Calculated properties

We ran binary-encounter-Bethe (BEB) theory on Hartree-Fock orbitals with an ωB97M-V threshold on gaseous Cu(acac)(C2Me2) (name: (acetylacetonato)(2-butyne)copper) (remark: not checked against measurements) and found that its total electron-impact ionization cross section at 8 eV is 0.0240 Å², its total electron-impact ionization cross section at 10 eV is 0.448 Å², its total electron-impact ionization cross section at 12 eV is 1.17 Å², its total electron-impact ionization cross section at 15 eV is 2.68 Å², its total electron-impact ionization cross section at 20 eV is 7.10 Å² and its total electron-impact ionization cross section at 30 eV is 14.7 Å².

We ran binary-encounter-Bethe (BEB) theory on G0W0 levels//ωB97X-D3(BJ) on gaseous SiH2(SiMe3) (name: dihydrido(trimethylsilyl)silicon) (remark: not checked against measurements) and found that its total electron-impact ionization cross section at 8 eV is 0.00982 Å², its total electron-impact ionization cross section at 10 eV is 0.388 Å², its total electron-impact ionization cross section at 12 eV is 1.23 Å², its total electron-impact ionization cross section at 15 eV is 3.35 Å², its total electron-impact ionization cross section at 20 eV is 7.89 Å² and its total electron-impact ionization cross section at 30 eV is 13.8 Å².

When gaseous TeMe(vinyl) (name: methyl(vinyl)tellurium) is calculated with binary-encounter-Bethe (BEB) theory on G0W0 levels//ωB97X-D3(BJ) (remark: not checked against measurements), the total electron-impact ionization cross section at 8 eV is 0.123 Å², the total electron-impact ionization cross section at 10 eV is 0.874 Å², the total electron-impact ionization cross section at 12 eV is 1.93 Å², the total electron-impact ionization cross section at 15 eV is 3.83 Å², the total electron-impact ionization cross section at 20 eV is 7.07 Å² and the total electron-impact ionization cross section at 30 eV is 11.3 Å².

We ran binary-encounter-Bethe (BEB) theory on G0W0 levels//ωB97X-D3(BJ) on gaseous ScCl2 (name: scandium dichloride) (remark: not checked against measurements) and found that its total electron-impact ionization cross section at 8 eV is 0.0387 Å², its total electron-impact ionization cross section at 10 eV is 0.180 Å², its total electron-impact ionization cross section at 12 eV is 0.565 Å², its total electron-impact ionization cross section at 15 eV is 2.61 Å², its total electron-impact ionization cross section at 20 eV is 5.43 Å² and its total electron-impact ionization cross section at 30 eV is 8.74 Å².

When gaseous Ag(CO) (name: carbonylsilver) is calculated with binary-encounter-Bethe (BEB) theory on G0W0 levels//ωB97X-D3(BJ) (remark: not checked against measurements), the total electron-impact ionization cross section at 8 eV is 0.302 Å², the total electron-impact ionization cross section at 10 eV is 0.783 Å², the total electron-impact ionization cross section at 12 eV is 1.19 Å², the total electron-impact ionization cross section at 15 eV is 2.27 Å², the total electron-impact ionization cross section at 20 eV is 4.06 Å² and the total electron-impact ionization cross section at 30 eV is 6.57 Å².

We ran binary-encounter-Bethe (BEB) theory on G0W0 levels//ωB97X-D3(BJ) on gaseous W(C6H6)(CO)2 (name: (benzene)dicarbonyltungsten) (remark: not checked against measurements) and found that its total electron-impact ionization cross section at 8 eV is 0.773 Å², its total electron-impact ionization cross section at 10 eV is 2.35 Å², its total electron-impact ionization cross section at 12 eV is 3.94 Å², its total electron-impact ionization cross section at 15 eV is 6.72 Å², its total electron-impact ionization cross section at 20 eV is 12.4 Å² and its total electron-impact ionization cross section at 30 eV is 20.3 Å².

We ran binary-encounter-Bethe (BEB) theory on G0W0 levels//ωB97X-D3(BJ) on gaseous MgO (name: magnesium monoxide) (remark: not checked against measurements; spin-contaminated) and found that its total electron-impact ionization cross section at 8 eV is 0.0291 Å², its total electron-impact ionization cross section at 10 eV is 0.437 Å², its total electron-impact ionization cross section at 12 eV is 0.921 Å², its total electron-impact ionization cross section at 15 eV is 1.80 Å², its total electron-impact ionization cross section at 20 eV is 2.89 Å² and its total electron-impact ionization cross section at 30 eV is 4.05 Å².

When gaseous BEt2 (name: diethylboron) is calculated with binary-encounter-Bethe (BEB) theory on G0W0 levels//ωB97X-D3(BJ) (remark: not checked against measurements), the total electron-impact ionization cross section at 8 eV is 0.106 Å², the total electron-impact ionization cross section at 10 eV is 0.430 Å², the total electron-impact ionization cross section at 12 eV is 0.780 Å², the total electron-impact ionization cross section at 15 eV is 2.15 Å², the total electron-impact ionization cross section at 20 eV is 5.54 Å² and the total electron-impact ionization cross section at 30 eV is 10.3 Å².

We ran binary-encounter-Bethe (BEB) theory on Hartree-Fock orbitals with an ωB97M-V threshold on gaseous Pt(CO)3(PMe3) (name: tricarbonyl(trimethylphosphine)platinum) (remark: not checked against measurements) and found that its total electron-impact ionization cross section at 8 eV is 0.0619 Å², its total electron-impact ionization cross section at 10 eV is 0.619 Å², its total electron-impact ionization cross section at 12 eV is 1.47 Å², its total electron-impact ionization cross section at 15 eV is 3.19 Å², its total electron-impact ionization cross section at 20 eV is 7.60 Å² and its total electron-impact ionization cross section at 30 eV is 15.6 Å².

When gaseous CH2Ph (name: benzyl radical) is calculated with binary-encounter-Bethe (BEB) theory on G0W0 levels//ωB97X-D3(BJ) (remark: not checked against measurements), the total electron-impact ionization cross section at 8 eV is 0.0838 Å², the total electron-impact ionization cross section at 10 eV is 0.480 Å², the total electron-impact ionization cross section at 12 eV is 1.29 Å², the total electron-impact ionization cross section at 15 eV is 3.10 Å², the total electron-impact ionization cross section at 20 eV is 6.70 Å² and the total electron-impact ionization cross section at 30 eV is 12.0 Å².

When gaseous Cr(PF3)2 (name: bis(trifluorophosphine)chromium) is calculated with binary-encounter-Bethe (BEB) theory on G0W0 levels//ωB97X-D3(BJ) (remark: not checked against measurements), the total electron-impact ionization cross section at 8 eV is 0.244 Å², the total electron-impact ionization cross section at 10 eV is 0.811 Å², the total electron-impact ionization cross section at 12 eV is 1.42 Å², the total electron-impact ionization cross section at 15 eV is 2.41 Å², the total electron-impact ionization cross section at 20 eV is 4.90 Å² and the total electron-impact ionization cross section at 30 eV is 9.78 Å².

We ran binary-encounter-Bethe (BEB) theory on G0W0 levels//ωB97X-D3(BJ) on gaseous Co(CO)3 (name: tricarbonylcobalt) (remark: not checked against measurements) and found that its total electron-impact ionization cross section at 8 eV is 0.0252 Å², its total electron-impact ionization cross section at 10 eV is 0.374 Å², its total electron-impact ionization cross section at 12 eV is 0.873 Å², its total electron-impact ionization cross section at 15 eV is 1.54 Å², its total electron-impact ionization cross section at 20 eV is 3.64 Å² and its total electron-impact ionization cross section at 30 eV is 7.49 Å².

We ran binary-encounter-Bethe (BEB) theory on Hartree-Fock orbitals with an ωB97M-V threshold on gaseous Cr(CO)4(PH3) (name: tetracarbonyl(phosphine)chromium) (remark: not checked against measurements; its ionization threshold is unsure) and found that its total electron-impact ionization cross section at 8 eV is 0.0661 Å², its total electron-impact ionization cross section at 10 eV is 0.519 Å², its total electron-impact ionization cross section at 12 eV is 1.09 Å², its total electron-impact ionization cross section at 15 eV is 2.06 Å², its total electron-impact ionization cross section at 20 eV is 4.93 Å² and its total electron-impact ionization cross section at 30 eV is 10.7 Å².

We ran binary-encounter-Bethe (BEB) theory on G0W0 levels//ωB97X-D3(BJ) on gaseous Hf(OtBu)2 (name: bis(tert-butoxo)hafnium) (remark: not checked against measurements) and found that its total electron-impact ionization cross section at 8 eV is 1.04 Å², its total electron-impact ionization cross section at 10 eV is 2.10 Å², its total electron-impact ionization cross section at 12 eV is 3.40 Å², its total electron-impact ionization cross section at 15 eV is 6.59 Å², its total electron-impact ionization cross section at 20 eV is 13.6 Å² and its total electron-impact ionization cross section at 30 eV is 23.4 Å².

When gaseous VCl (name: vanadium monochloride) is calculated with binary-encounter-Bethe (BEB) theory on G0W0 levels//ωB97X-D3(BJ) (remark: not checked against measurements), the total electron-impact ionization cross section at 8 eV is 0.0667 Å², the total electron-impact ionization cross section at 10 eV is 0.452 Å², the total electron-impact ionization cross section at 12 eV is 1.17 Å², the total electron-impact ionization cross section at 15 eV is 2.70 Å², the total electron-impact ionization cross section at 20 eV is 4.64 Å² and the total electron-impact ionization cross section at 30 eV is 6.89 Å².

When gaseous ZrCp(OH)2 (name: (cyclopentadienyl)dihydroxozirconium) is calculated with binary-encounter-Bethe (BEB) theory on G0W0 levels//ωB97X-D3(BJ) (remark: not checked against measurements), the total electron-impact ionization cross section at 8 eV is 0.501 Å², the total electron-impact ionization cross section at 10 eV is 1.23 Å², the total electron-impact ionization cross section at 12 eV is 2.39 Å², the total electron-impact ionization cross section at 15 eV is 4.93 Å², the total electron-impact ionization cross section at 20 eV is 9.38 Å² and the total electron-impact ionization cross section at 30 eV is 15.6 Å².

When gaseous HfI(NMe2) (name: (dimethylamido)iodohafnium) is calculated with binary-encounter-Bethe (BEB) theory on G0W0 levels//ωB97X-D3(BJ) (remark: not checked against measurements), the total electron-impact ionization cross section at 8 eV is 0.695 Å², the total electron-impact ionization cross section at 10 eV is 1.82 Å², the total electron-impact ionization cross section at 12 eV is 3.89 Å², the total electron-impact ionization cross section at 15 eV is 6.92 Å², the total electron-impact ionization cross section at 20 eV is 11.3 Å² and the total electron-impact ionization cross section at 30 eV is 16.7 Å².

We ran binary-encounter-Bethe (BEB) theory on G0W0 levels//ωB97X-D3(BJ) on gaseous Mo(CO)3(PH3) (name: tricarbonyl(phosphine)molybdenum) (remark: not checked against measurements) and found that its total electron-impact ionization cross section at 8 eV is 0.182 Å², its total electron-impact ionization cross section at 10 eV is 1.35 Å², its total electron-impact ionization cross section at 12 eV is 2.47 Å², its total electron-impact ionization cross section at 15 eV is 4.34 Å², its total electron-impact ionization cross section at 20 eV is 8.82 Å² and its total electron-impact ionization cross section at 30 eV is 15.0 Å².

When gaseous Ir(MeCp)(CO) (name: carbonyl(methylcyclopentadienyl)iridium) is calculated with binary-encounter-Bethe (BEB) theory on G0W0 levels//ωB97X-D3(BJ) (remark: not checked against measurements; a ground state's spin is unsure), the total electron-impact ionization cross section at 8 eV is 0.228 Å², the total electron-impact ionization cross section at 10 eV is 1.31 Å², the total electron-impact ionization cross section at 12 eV is 2.91 Å², the total electron-impact ionization cross section at 15 eV is 5.51 Å², the total electron-impact ionization cross section at 20 eV is 10.8 Å² and the total electron-impact ionization cross section at 30 eV is 18.2 Å².

When gaseous Cr(CO)4(SMe2) (name: tetracarbonyl(dimethyl sulfide)chromium) is calculated with binary-encounter-Bethe (BEB) theory on Hartree-Fock orbitals with an ωB97M-V threshold (remark: not checked against measurements; its ionization threshold is unsure), the total electron-impact ionization cross section at 8 eV is 0.237 Å², the total electron-impact ionization cross section at 10 eV is 0.916 Å², the total electron-impact ionization cross section at 12 eV is 1.71 Å², the total electron-impact ionization cross section at 15 eV is 3.00 Å², the total electron-impact ionization cross section at 20 eV is 6.71 Å² and the total electron-impact ionization cross section at 30 eV is 13.9 Å².

When gaseous Hf(NH3) (name: amminehafnium) is calculated with binary-encounter-Bethe (BEB) theory on G0W0 levels//ωB97X-D3(BJ) (remark: not checked against measurements), the total electron-impact ionization cross section at 8 eV is 3.61 Å², the total electron-impact ionization cross section at 10 eV is 5.90 Å², the total electron-impact ionization cross section at 12 eV is 7.58 Å², the total electron-impact ionization cross section at 15 eV is 9.35 Å², the total electron-impact ionization cross section at 20 eV is 11.2 Å² and the total electron-impact ionization cross section at 30 eV is 12.9 Å².

When gaseous Cr(C2Me2)(CO)4 (name: (2-butyne)tetracarbonylchromium) is calculated with binary-encounter-Bethe (BEB) theory on Hartree-Fock orbitals with an ωB97M-V threshold (remark: not checked against measurements), the total electron-impact ionization cross section at 8 eV is 0.0688 Å², the total electron-impact ionization cross section at 10 eV is 0.371 Å², the total electron-impact ionization cross section at 12 eV is 1.10 Å², the total electron-impact ionization cross section at 15 eV is 2.38 Å², the total electron-impact ionization cross section at 20 eV is 5.85 Å² and the total electron-impact ionization cross section at 30 eV is 12.9 Å².

We ran binary-encounter-Bethe (BEB) theory on Hartree-Fock orbitals with an ωB97M-V threshold on gaseous MoCp2Cl (name: chlorobis(cyclopentadienyl)molybdenum) (remark: not checked against measurements; its ionization threshold is unsure) and found that its total electron-impact ionization cross section at 8 eV is 0.282 Å².

When gaseous MoCp2(OH)2 (name: bis(cyclopentadienyl)dihydroxomolybdenum) is calculated with binary-encounter-Bethe (BEB) theory on G0W0 levels//ωB97X-D3(BJ) (remark: not checked against measurements), the total electron-impact ionization cross section at 8 eV is 0.402 Å², the total electron-impact ionization cross section at 10 eV is 1.58 Å², the total electron-impact ionization cross section at 12 eV is 3.57 Å², the total electron-impact ionization cross section at 15 eV is 7.45 Å², the total electron-impact ionization cross section at 20 eV is 14.8 Å² and the total electron-impact ionization cross section at 30 eV is 25.2 Å².